Simulation summary

r²SCAN with HSE06 band edges run on Ca₄PdN₂ [Cmcm], H interstitial (Hᵢ), Δμ at the growth limit of lowest defect ΔHf (remark: further charges may be stable) finished: defect formation enthalpy with the Fermi energy at midgap = 0.15 eV